First-principles data

| Crystal | Symmetry | Case | Method | Remark | Result |
|---|---|---|---|---|---|
| perfluoropentacene | P2₁/c | -3% biaxial strain in the (010) plane, other dimensions held | HSE06+D3 | - | mean distance to the nearest neighbour 1.344 Å; shortest distance from F to its first shell of neighbours 1.323 Å; longest distance from F to its first shell of neighbours 1.337 Å |
| mercurous bromide | I4/mmm | on the lattice of HgCl | HSE06+D3 | - | mean distance to the nearest neighbour 2.552 Å; mean distance from the Br site to its first shell of neighbours 2.552 Å |
| intermetallic Ti₂Ni₄ZnAl | P3̄m1 | -3.6% uniaxial strain along [1-100], other dimensions held | r2SCAN meta-GGA | - | mean distance to the nearest neighbour 2.381 Å; shortest distance from Zn to its first shell of neighbours 2.338 Å; longest distance from Zn to its first shell of neighbours 2.373 Å |
| calcium stannate | R3̄ | +1.5% shear strain between [0001] and [1-100] | HSE06 hybrid DFT | - | mean distance to the nearest neighbour 2.098 Å; shortest distance from Ca to its first shell of neighbours 2.285 Å; longest distance from Ca to its first shell of neighbours 2.495 Å |
| BaMg₂Si₂O₇ | C2/c | +4.5% biaxial strain in the (001) plane, other dimensions held | r2SCAN meta-GGA | - | mean distance to the nearest neighbour 1.778 Å; shortest distance from Mg to its first shell of neighbours 1.972 Å; longest distance from Mg to its first shell of neighbours 2.976 Å |
| Lu₃As₂Se | P3̄m1 | on the lattice of Sc3As2Se | r2SCAN meta-GGA | - | mean distance to the nearest neighbour 2.718 Å; mean distance from the Lu site to its 6 nearest neighbours 2.742 Å |
| intermetallic Ta₃VCo₂ | Fmm2 | +1.5% uniaxial strain along [001], other dimensions held | r2SCAN meta-GGA | - | mean distance to the nearest neighbour 2.529 Å; shortest distance from Co to its first shell of neighbours 2.452 Å; longest distance from Co to its first shell of neighbours 2.595 Å |
| Ti7In4 | R-3m | +1% uniaxial strain along [0001], other dimensions held | DFT (PBEsol) | - | mean distance to the nearest neighbour 2.791 Å; shortest distance from Ti to its first shell of neighbours 2.697 Å; longest distance from Ti to its first shell of neighbours 3.048 Å |
| rubidium lithium aluminum hydride RbLi₃Al₄H₄ | Pm | on the lattice of RbLi3Ga4H4 | DFT (PBEsol) | - | mean distance to the nearest neighbour 1.888 Å; mean distance from the Al site to its first shell of neighbours 1.713 Å |
| beryllium zinc selenide BeZnSe₂ | Cm | +1.6% uniaxial strain along [010], other dimensions held | HSE06 hybrid DFT | - | mean distance to the nearest neighbour 2.298 Å; shortest distance from Be to its first shell of neighbours 2.224 Å; longest distance from Be to its first shell of neighbours 2.303 Å |
| intermetallic CoPd₃ | Pmmn | on the lattice of CoNi3 | DFT (PBEsol) | - | mean distance to the nearest neighbour 2.422 Å; mean distance from the Pd site to its 12 nearest neighbours 2.452 Å |
| Zr₅TaSiC₃ | P3m1 | on the lattice of Ti5TaSiC3 | r2SCAN meta-GGA | - | mean distance to the nearest neighbour 2.238 Å; mean distance from the Zr site to its first shell of neighbours 2.468 Å |
| intermetallic Fe₂IrRh₃Pt₃ | Cm | +1.5% biaxial strain in the (010) plane, other dimensions held | DFT (PBEsol) | not the ground state | mean distance to the nearest neighbour 2.674 Å; shortest distance from Rh to its first shell of neighbours 2.656 Å; longest distance from Rh to its first shell of neighbours 2.772 Å |
| calcium tellurite | P2₁/c | on the lattice of SrTeO3 | r2SCAN meta-GGA | - | mean distance to the nearest neighbour 1.984 Å; mean distance from the Ca site to its 7 nearest neighbours 2.579 Å |
| Ni3Au | P63/mmc | on the lattice of Ni3In | r2SCAN meta-GGA | - | mean distance to the nearest neighbour 2.527 Å; mean distance from the Au site to its 12 nearest neighbours 2.645 Å |
| lanthanum cobaltite | R3̄c | +1% biaxial strain in the (0001) plane, other dimensions held | r2SCAN meta-GGA | - | mean distance to the nearest neighbour 2.038 Å; shortest distance from Co to its first shell of neighbours 1.944 Å; longest distance from Co to its first shell of neighbours 1.944 Å |
| TaNbVO6 | Cm | spins 120° spiral | DFT (PBEsol) | - | mean distance to the nearest neighbour 1.891 Å |
| scandium titanium nitride ScTi₃N₄ | P6₃/mmc | on the lattice of YTi3N4 | DFT (PBEsol) | - | mean distance to the nearest neighbour 2.152 Å; mean distance from the Sc site to its 6 nearest neighbours 2.267 Å |
| intermetallic Ag₅Pt₂ | I4/mmm | on the lattice of Ag5Cu2 | r2SCAN meta-GGA | - | mean distance to the nearest neighbour 2.765 Å; mean distance from the Pt site to its 13 nearest neighbours 2.864 Å |
| TlSe-type InGaTe₂ | - | -3% biaxial strain in the (100) plane, other dimensions held | r2SCAN meta-GGA | - | mean distance to the nearest neighbour 2.800 Å; shortest distance from Te to its first shell of neighbours 2.636 Å; longest distance from Te to its first shell of neighbours 2.636 Å |
| SrAuIn | Pnma | +2.25% biaxial strain in the (001) plane, other dimensions held | r2SCAN meta-GGA | - | mean distance to the nearest neighbour 3.031 Å; shortest distance from Sr to its first shell of neighbours 3.278 Å; longest distance from Sr to its first shell of neighbours 4.090 Å |
| titanium monosulfide | P6̄m2 | +2.4% biaxial strain in the (11-20) plane, other dimensions held | r2SCAN meta-GGA | - | mean distance to the nearest neighbour 2.516 Å; shortest distance from Ti to its first shell of neighbours 2.516 Å; longest distance from Ti to its first shell of neighbours 2.532 Å |
| Mo3CrAl2C2 | P3m1 | +6.75% shear strain between [1-100] and [11-20] | r2SCAN meta-GGA | - | mean distance to the nearest neighbour 2.208 Å; shortest distance from C to its first shell of neighbours 1.944 Å; longest distance from C to its first shell of neighbours 2.150 Å |
| RuCoCuAl | P4mm | +4.5% shear strain between [001] and [110] | DFT (PBEsol) | - | mean distance to the nearest neighbour 2.422 Å; shortest distance from Al to its first shell of neighbours 2.412 Å; longest distance from Al to its first shell of neighbours 3.005 Å |
| intermetallic TiNb₃Ga₄ | Pmm2 | +3% biaxial strain in the (001) plane, other dimensions held | r2SCAN meta-GGA | - | mean distance to the nearest neighbour 2.586 Å; shortest distance from Nb to its first shell of neighbours 2.662 Å; longest distance from Nb to its first shell of neighbours 3.296 Å |
| intermetallic Fe₄PtPd | F4̄3m | spins tetrahedral | DFT (PBEsol) | - | mean distance to the nearest neighbour 2.485 Å |
| TiSi3O8 | P2/m | +1.5% biaxial strain in the (001) plane, other dimensions held | r2SCAN meta-GGA | - | mean distance to the nearest neighbour 1.815 Å; shortest distance from O to its first shell of neighbours 1.788 Å; longest distance from O to its first shell of neighbours 2.013 Å |
| indium bismuthide | P4/nmm | -3.6% biaxial strain in the (100) plane, other dimensions held | r2SCAN meta-GGA | - | mean distance to the nearest neighbour 3.049 Å; shortest distance from Bi to its first shell of neighbours 3.049 Å; longest distance from Bi to its first shell of neighbours 3.068 Å |
| titanium trichloride | - | two-dimensional crystal, +2% uniaxial strain along a shortest lattice vector | r2SCAN meta-GGA | - | mean distance to the nearest neighbour 2.410 Å; height between the outermost atoms 3.023 Å; shortest distance from Ti to its first shell of neighbours 2.398 Å; longest distance from Ti to its first shell of neighbours 2.467 Å; transverse strain in the plane -3.225 % |
| SrB2PtO6 | R-3 | -3.6% biaxial strain in the (0001) plane, other dimensions held | HSE06 hybrid DFT | - | mean distance to the nearest neighbour 1.526 Å; shortest distance from Pt to its first shell of neighbours 1.966 Å; longest distance from Pt to its first shell of neighbours 1.966 Å |
| cesium yttrium mercury selenide CsYHgSe₃ | Cmcm | +1.5% uniaxial strain along [010], other dimensions held | HSE06 hybrid DFT | - | mean distance to the nearest neighbour 2.860 Å; shortest distance from Cs to its first shell of neighbours 3.729 Å; longest distance from Cs to its first shell of neighbours 4.275 Å |
| intermetallic Hg₇Ag₂ | P3̄1m | on the lattice of Au7Ag2 | r2SCAN meta-GGA | - | mean distance to the nearest neighbour 2.871 Å; mean distance from the Hg site to its 12 nearest neighbours 2.917 Å |